DFT results

the aqueous cleavage of the Si-C bond of Si(OH)3-CH2SiH3 (a cluster model of SiC or SiCO) by water, 2 further explicit waters, in pure water, an alternative to the lowest path found, associative path
functional: LC-ωPBE-D3(BJ)/SMD//B3LYP-D4
remark: this method missed its lab check
Gibbs energy of activation at 25 °C taken as the largest increase from the reactants or any preceding minimum: 202.5 kJ/mol

sapphire (Al2O3), P on the O site, charge +5, P relaxed off the site, like an interstitial beside a vacancy
functional: PBEsol (partly with r2SCAN force constants) + T-matrix
remark: not checked against measurements; the defect's scattering is probably a little low; a weak resonance can come from the cell's size
phonon-scattering resonance frequency f_res: 3.3 THz

amorphous HfO2 with 6.7 OH per 100 Å² of surface, reaction O-[C4H12NSi]* + HfCpCl3 → O-Hf(C5H5)Cl2* + [C4H12NSi]Cl (HfCpCl3 = trichloro(cyclopentadienyl)hafnium) at a full inhibitor layer of bis(dimethylamino)dimethylsilane (bound by SiMe2(NMe2)2 + H* → SiC4H12N* + C2H7N; 1.7 per nm²), 1.19 nm² cell, gas at 10 Pa
functional: transition-state theory on optB88-vdW//r2SCAN+rVV10
remark: not checked against measurements; an unconfirmed saddle; one patch of a glass that a learned potential made; with estimated vibrations
log10(r_net / s⁻¹) per site at 150 °C, competing reactions neglected: -17.1
log10(r_net / s⁻¹) per site at 250 °C, competing reactions neglected: -14.2
log10(r_net / s⁻¹) per site at 350 °C, competing reactions neglected: -12.2

polar orthorhombic (Pca21) Hf0.5Zr0.5O2 with Ba on 3.12% of the cation sites and compensating vacancies on 1.56% of the O sites, (111) film at +1% biaxial strain, one quasi-random Zr16Hf15BaO63 cell, single domain, axis 1 the long one and 3 along the polarization as counted from fluorite
functional: DFT-LDA
remark: not checked against measurements
e33: -1.50 C m⁻²
e31: -1.36 C m⁻²
e32: -1.65 C m⁻²
e15: -0.22 C m⁻²
e24: 0.66 C m⁻²

amorphous In-Ga-Sn-O (In:Ga:Sn = 1:1:1)
functional: HSE06 hybrid DFT
remark: a learned potential made the glass; not checked against measurements; this method's gaps are too narrow, to judge by measurements on In-Ga-Zn oxides; larger cells give narrower gaps
calculated band gap with tail states: 2.48 eV

LaIrSi3 [I4mm], r2SCAN structure
functional: HSE06 hybrid DFT
a-axis ρ₀λ figure of merit in the constant-mean-free-path approximation: 20.3 ×10⁻¹⁶ Ω m²
ρ₀λ product along c (constant mean free path approximation): 19.2 ×10⁻¹⁶ Ω m²
ρλ (constant λ, from direction-averaged σ): 19.9 ×10⁻¹⁶ Ω m²

Rh(111) (clean surface), MoCl5 adsorbed, 0.99 nm² cell
functional: rev-vdW-DF2//r2SCAN+rVV10
remark: this method missed its lab check on desorption; its electronic state is in doubt; r2SCAN+rVV10's magnetism here may be an artefact
E_ads of the molecule (negative = bound): -4.32 eV

aqueous Si-N scission with HF as the etching species (Si(NH2)3-NHBH2 cluster for SiBN), 3 further explicit waters, etchant at 1 mol/L, associative path
functional: ωB97M-V/SMD//B3LYP-D4
remark: this method missed its lab check; probably overstates the barrier, as another protonated group would leave first; ωB97M-V's Si-N barriers are far below those from measured etch rates
ΔG‡ component at 25 °C from the electronic energy in vacuum: 52.5 kJ/mol
implicit-solvent correction to the activation free energy at 25 °C: 46.1 kJ/mol
ZPE part of the Gibbs barrier (25 °C): -9.0 kJ/mol
finite-temperature enthalpy correction to the Gibbs free energy barrier (without ZPVE) at 25 °C: -3.3 kJ/mol
entropic contribution (−TΔS‡) to the Gibbs free energy of activation at 25 °C: 8.0 kJ/mol

methylated amorphous SiO2 (a model of SiOCH), with 2.8 Si-CH3 and 1.4 OH per nm², carrying the product of O-H* + Ru(EtCp)(dmpd) → O-Ru(EtCp)* + Hdmpd, H2 adsorbed, 1.45 nm² cell, gas at 10 Pa
functional: transition-state theory on r2SCAN+rVV10
remark: not checked against measurements; one patch of a glass that a learned potential made; the precursor's own reaction is doubtful; the slab may have a lower form
log10 of the fractional coverage of physisorbed or chemisorbed intact molecules in equilibrium with the gas at 250 °C, not counting reactions: -6.1

amorphous SiBCN with 8 at.% H (Si28B24N54C8H10 model), one CH4 molecule, at one cell's bottleneck, in a ring of 8 Si, 3 B and 11 N atoms, centred 1.61 Å from the nearest atom of the undisturbed glass, closest contact H to H 1.89 Å
functional: r2SCAN+rVV10
remark: not checked against measurements; the glass is a bond-switching model; for the intact gas, which may also react with the glass; counted from a lower form of the glass
E_a for diffusion (highest transition state on the easiest route through the glass vs. the most stable site): 2.30 eV

an isolated pair of neutral I and Tl atoms, lowest electronic state found, relative to the separate atoms
functional: scalar-relativistic Hartree-Fock
remark: not checked against measurements
interaction energy ΔE_int at 0.4 Å: 9131.2 eV
interaction energy ΔE_int at 0.45 Å: 6418.3 eV
interaction energy ΔE_int at 0.5 Å: 4674.0 eV
interaction energy ΔE_int at 0.6 Å: 2641.8 eV
interaction energy ΔE_int at 0.7 Å: 1545.5 eV
interaction energy ΔE_int at 0.8 Å: 944.0 eV

AlN(0001) with 3/4 ML NH2 and 1/4 ML NH3 on the top-layer Al atoms, reaction Ru(acac)2(CO)2 → Ru(acac)2(CO)* + CO (Ru(acac)2(CO)2 = bis(acetylacetonato)dicarbonylruthenium), 1.00 nm² cell
functional: r2SCAN+rVV10
remark: not checked against measurements; the polar slab has an unscreened field
energy of the adsorbed products relative to the separated reactants: 0.13 eV
ΔE_r for non-interacting reactants going to non-interacting products: 0.36 eV
desorption energy of the gaseous by-product: 0.23 eV

gas-phase reaction e + ZrF → F⁺ + Zr + 2e
functional: B2GP-PLYP-D3(BJ)//ωB97X-D3(BJ)
remark: not checked against measurements; a ground state's spin is unsure; spin-contaminated; an atom's spin-orbit lowering may be too small
thermochemical threshold at 0 K: 23.67 eV

amorphous ternary oxide containing indium and gallium in a mole ratio of 2 to 1, In atom (bonded to 6 O at 2.05 to 2.60 Å), defect-free, quenched sample 2
functional: r2SCAN with semicore states
remark: such values missed their lab check, which had only other elements; a learned potential made the glass
¹¹⁵In NQCC (C_Q): -374 MHz

amorphous Ga-Zn oxide (Ga:Zn = 1:5), O atom (bonded to 2 Ga and 1 Zn; to 2 Ga and 2 Zn without the defect; 3.73 Å from the defect) at interstitial H (charge -1; as a hydroxyl; nearest metals Zn at 2.2 Å, Ga at 2.3 Å, Zn at 2.5 Å, Zn at 2.6 Å and Zn at 2.7 Å)
functional: r2SCAN meta-GGA
remark: not checked against measurements; a learned potential made the glass; metals trap two of the electrons, and in HSE06 such forms are almost never as stable as charge +1; includes a lasting rearrangement of the glass; without the cell's charged background, about 0.2 eV higher per unit of positive charge; with the core hole its sign may differ
initial-state O 1s core-level binding energy shift relative to the O average in the defect-free film: -0.29 eV
initial-state oxygen 1s core-electron binding energy minus that of the same atom without the defect: -1.43 eV

an isolated pair of neutral Cd and La atoms, lowest electronic state found
functional: scalar-relativistic r2SCAN
energy gap between the two lowest electronic configurations found at 0.35 Å: 0.25 eV
energy gap between the two lowest electronic configurations found at 0.45 Å: 0.38 eV
energy gap between the two lowest electronic configurations found at 0.5 Å: 0.37 eV
energy gap between the two lowest electronic configurations found at 0.6 Å: 0.76 eV
energy gap between the two lowest electronic configurations found at 0.7 Å: 0.48 eV
energy gap between the two lowest electronic configurations found at 0.8 Å: 0.37 eV

amorphous In-Ga-Zn-O (In:Ga:Zn = 2:2:1), Ga atom (bonded to 4 O; 2.65 Å from the defect) at interstitial H (charge -1; as H on metal; nearest metals In at 1.9 Å, In at 2.0 Å, Ga at 2.6 Å, Ga at 3.1 Å and In at 3.1 Å)
functional: r2SCAN meta-GGA
remark: such values missed their lab check; a learned potential made the glass; usually not the lowest form at this charge
quadrupole interaction constant C_Q of the ⁷¹Ga nucleus: -16.6 MHz
electric field gradient asymmetry parameter: 0.57

Si_Zr antisite 1.1 Å below the Si-terminated ZrSi2(021) surface, axes c < a < b
functional: BEEF-vdW on rescaled rev-vdW-DF2 geometries
remark: the same calculation in rev-vdW-DF2 missed its lab check on pure metals; reference state: metastable, as a structure with a displaced host atom lies lower
impurity segregation energy, E(this site) − E(same site type 4.6 Å deep): -1.31 eV

cubic zinc-blende AlN with 12.5% of the cations substituted by Mg and 12.5% by Ti, stress-free, one quasi-random Al36Mg6Ti6N48 cell
functional: DFT (PBEsol)
remark: not checked against measurements
energy referenced to the wurtzite polymorph: 32.9 meV per formula unit

gas-phase reaction [Ga(NEt2)]2 → 2 Ga(NEt2)
functional: PBE0-D3(BJ)
remark: not checked against measurements
298 K dissociation enthalpy: 76.7 kJ/mol
reaction entropy at 298 K and 1 bar: 178 J/(mol K)

w-Al0.67Sc0.33N:Ga with Ga at 50% of cation sites, stress-free, one quasi-random Ga24Sc16Al8N48 cell, lowest unconstrained path found for polarization reversal in 48 formula units
functional: r2SCAN meta-GGA
remark: not checked against measurements
ΔE_sw (switching barrier): 75.7 meV per formula unit

polar orthorhombic (Pca21) HfO2 with Al on 6.25% of the cation sites, Sc on 6.25% of the cation sites and compensating vacancies on 3.12% of the O sites, stress-free, one quasi-random Hf28Al2Sc2O62 cell, uniform polarization reversal with oxygen crossing the cation planes, through Pbcm
functional: r2SCAN meta-GGA
remark: the same calculation in r2SCAN+rVV10 missed its lab check; real films switch at far lower fields
theoretical intrinsic coercivity from the steepest slope of the polarization-reversal path, forward: 18.5 MV/cm
intrinsic coercive field for backward switching, from the steepest slope of the energy path: 15.4 MV/cm

gas-phase DEA reaction GeH4 + e⁻ → GeH3⁻ + H
functional: r2SCAN-D4//ωB97X-D3(BJ)
remark: not checked against measurements
thermochemical threshold at 0 K: 1.90 eV

the reaction Ru(EtCp)2* → Ru(cyclo[C(CHCH3)CHCHCHCH])(EtCp)* + H* on Ru(0001) precovered with 5.0 O per nm², 1.59 nm² cell
functional: harmonic transition-state theory on r2SCAN+rVV10//rev-vdW-DF2
remark: the same calculation in rev-vdW-DF2 missed its lab check on clean surfaces' barriers; the barrier may be too high, as the path starts above the reactants' lowest state; may be too fast, as any rise to the separated fragments isn't counted
base-10 logarithm of the forward reaction rate constant in s⁻¹ at 200 °C: 6.1
base-10 logarithm of the forward reaction rate constant in s⁻¹ at 300 °C: 7.3
base-10 logarithm of the forward reaction rate constant in s⁻¹ at 400 °C: 8.1